Formula	Symmetry	System	Theory	Result
monoclinic Ga2AlBAs4	No. 6	uniaxial [100] strain of +1.5%	PBE	a-axis length 5.650 Å; unit cell dimension b 3.864 Å; unit-cell parameter c 7.779 Å; volumetric mass density 4.664 g cm⁻³; mean distance to the closest neighbouring atom 2.303 Å; minimum distance from Al to its nearest neighbors 2.446 Å
monoclinic GaB2N2P	No. 8	-	PBEsol	a-axis length 14.77 Å; unit cell dimension b 2.932 Å; unit-cell parameter c 8.842 Å; volumetric mass density 3.192 g cm⁻³; mean distance to the closest neighbouring atom 1.546 Å; conventional unit cell angle β 125.2 deg
trigonal ordered In0.75Ga0.25Se	No. 156	biaxially strained by +0.5% in the (0001) plane	rev-vdW-DF2	a-axis length 4.003 Å; unit-cell parameter c 16.68 Å; volumetric mass density 5.235 g cm⁻³; mean distance to the closest neighbouring atom 2.632 Å; minimum distance from In to its nearest neighbors 2.638 Å; distance from In to its farthest first-shell neighbor 2.802 Å
monoclinic NbWTi2O8	No. 6	biaxially strained by +1.2% in the (100) plane	PBEsol	a-axis length 4.684 Å; unit cell dimension b 2.926 Å; unit-cell parameter c 9.614 Å; volumetric mass density 6.308 g cm⁻³; mean distance to the closest neighbouring atom 1.959 Å; minimum distance from O to its nearest neighbors 1.909 Å